Task: estimate the PBE0-D3(BJ) on r²SCAN+rVV10 geometries result for the reaction Sr-O + H2O → Sr-OH + H-O of one molecule with one Sr-O bond in SrTiO<sub>3</sub> in the amorphous state (at one 2.59 Å bond picked as typical, with the attacked Sr bonded to 7 O, and the leaving O to 1 Ti and 3 Sr at angles of 89°, 97° and 110° to the bond) (remark: not checked against measurements; a learned potential made the glass; other bonds change too; the search is unsure in glasses with a metal).
Answer: pre-reaction complex (PRC) formation energy from the free gas molecule and the empty glass host -0.19 eV

Task: estimate the r²SCAN+rVV10 result for one Ru atom on free-standing pristine monolayer 1T-PtS2 (where it lands, in a periodic sheet of 48 atoms).
Answer: HOMO energy relative to the vacuum level on the atom's side -5.41 eV and absolute LUMO level on the vacuum scale, atom side -4.78 eV

Task: estimate the PBE0-D3(BJ)//ωB97X-D3(BJ) result for the gas-phase dissociative electron attachment e⁻ + Ge(OH)(Me-amd) → Ge(OH)⁻ + Me-amd (Me-amd: N,N'-dimethylacetamidinato) (remark: not checked against measurements).
Answer: thermochemical onset at 0 K 2.93 eV

Q: What does r²SCAN-D4//ωB97X-D3(BJ) give for the gas-phase negative-ion formation process PbO + e⁻ → O + Pb⁻ (remark: not checked against measurements)?
A: The thermochemical onset at 0 K is 3.44 eV.

Task: estimate the r²SCAN+rVV10 result for the reaction Si-CH3 + HCl → Si-Cl + CH4 of one molecule with one Si-CH3 bond in hydrogenated amorphous silicon carbide (SiC:H) with 42% H (modelled as Si40C44H60) (at one 1.89 Å bond picked for a low product, with the attacked Si bonded to 4 C, and the leaving C to 3 H and 1 Si at angles of 104°, 109° and 122° to the bond) (remark: this method missed its lab check on reaction energies; the glass is a bond-switching model).
Answer: G(products) − G(reactants) at 25 °C with the by-product in the gas phase and each gas at 1 bar -1.28 eV, G(products) − G(reactants) at 400 °C with the by-product in the gas phase and each gas at 1 bar -1.25 eV and G(products) − G(reactants) at 900 °C with the by-product in the gas phase and each gas at 1 bar -1.19 eV

Task: estimate the HSE06 + transition-state theory with a kT/h prefactor result for a single oxygen vacancy near the interface between (100)-oriented orthorhombic Hf<sub>0.5</sub>Zr<sub>0.5</sub>O<sub>2</sub> and the amorphous SiO<sub>2</sub> beneath it (5.0 Å into the amorphous SiO2 from interface 1, total charge 0, reaction: Si-Si + a free H atom → Si• + H-Si, or a bridge of H) (remark: one path at one site in one model; may include a change elsewhere in the stack; not checked against measurements).
Answer: common logarithm of the zero-point-corrected back-reaction rate in s⁻¹ at 125 °C -2.3 and common logarithm of the zero-point-corrected back-reaction rate in s⁻¹ at 400 °C 4.2

Q: What does harmonic transition-state theory on optB88-vdW//rev-vdW-DF2 give for the reaction SiI* → I* + Si* on Si-terminated MnP-type RhSi(011) (axes b < a < c) (remark: the same calculation in rev-vdW-DF2 missed its lab check on barriers)?
A: The decadic logarithm of the forward rate coefficient in s⁻¹ at 200 °C is 10.7, the decadic logarithm of the forward rate coefficient in s⁻¹ at 300 °C is 10.9, the decadic logarithm of the forward rate coefficient in s⁻¹ at 400 °C is 11.1 and the log10 of the reverse rate coefficient in s⁻¹ per surface site at 300 °C, for unit coverages of the reacting species is 7.9.

Task: estimate the transition-state theory on PBE0-D3(BJ) result for the gas-phase reaction InEtCl2 → InHCl2 + C2H4 (remark: not checked against measurements).
Answer: log10 k∞ (s⁻¹) at 200 °C -10.4, log10 k∞ (s⁻¹) at 300 °C -6.3 and log10 k∞ (s⁻¹) at 400 °C -3.4